{"compound": "Cu2O(100) with 5.6×10¹⁴ cm⁻² bridging OH (copper native oxide model)", "system": "reaction Mo(MeCp)(CO)2(NO) → Mo(MeCp)(CO)(NO)* + CO (Mo(MeCp)(CO)2(NO) = dicarbonyl(methylcyclopentadienyl)(nitrosyl)molybdenum), lateral cell area 1.43 nm², under 10 Pa of gas", "method": "transition-state theory on r2SCAN+rVV10", "remark": "this method missed its lab check on sticking probabilities; with estimated vibrations", "log10 of the prefactor of the reaction from the adsorbed state in s⁻¹ (250 °C)": 12.2, "log10 of the rate constant of the reaction from the adsorbed state in s⁻¹ (250 °C)": -0.8}
{"compound": "bare (0001) face of ruthenium", "system": "reaction Ru(dmbd)(CO)3 → C9H9O3Ru* + H* (by C-H scission; Ru(dmbd)(CO)3 = tricarbonyl(2,3-dimethylbutadiene)ruthenium) at a full inhibitor layer of butanal (bound by butanal → C4H7O* + ½ H2; 3.8 per nm²), lateral cell area 1.57 nm², under 10 Pa of gas", "method": "transition-state theory on r2SCAN+rVV10", "remark": "not checked against measurements; an unconfirmed saddle; the inhibitors move aside, over an unknown barrier; with estimated vibrations", "log10 of the prefactor of the reaction from the adsorbed state in s⁻¹ (250 °C)": 11.7, "log10 of the rate constant of the reaction from the adsorbed state in s⁻¹ (250 °C)": -2.9}
{"compound": "pristine TiN(100)", "system": "reaction MoCp2H2 → MoH2(C5H5)* + C5H5* (MoCp2H2 = bis(cyclopentadienyl)dihydridomolybdenum) at a full inhibitor layer of butanethiol (bound by BuSH → C4H9S* + ½ H2; 5.6 per nm²), less one molecule per cell,, lateral cell area 1.78 nm², under 10 Pa of gas", "method": "transition-state theory on r2SCAN+rVV10", "remark": "not checked against measurements; from a constrained structure, not a true saddle; the inhibitors move aside, over an unknown barrier; the reference layer relaxed to a lower form; with estimated vibrations", "log10 of the prefactor of the reaction from the adsorbed state in s⁻¹ (250 °C)": 12.3, "log10 of the rate constant of the reaction from the adsorbed state in s⁻¹ (250 °C)": -21.6}
{"compound": "NH2/NH-terminated amorphous Si3N4 (4.3 NH2/nm², 4.3 NH/nm²)", "system": "reaction Mo(cht)(CO)3 → Mo(cht)(CO)2* + CO (Mo(cht)(CO)3 = tricarbonyl(cycloheptatriene)molybdenum) at a full inhibitor layer of acetylacetone (enol) (bound by Hacac + NH2* → C5H7O2* + NH3; 3.4 per nm²), less one molecule per cell,, lateral cell area 1.16 nm², under 10 Pa of gas", "method": "transition-state theory on r2SCAN+rVV10", "remark": "not checked against measurements; from a constrained structure, not a true saddle; its edge-sharing tetrahedra may be unusually reactive; one patch of a glass that a learned potential made; the slab has a lower form; with estimated vibrations", "log10 of the prefactor of the reaction from the adsorbed state in s⁻¹ (250 °C)": 12.3, "log10 of the rate constant of the reaction from the adsorbed state in s⁻¹ (250 °C)": -16.9}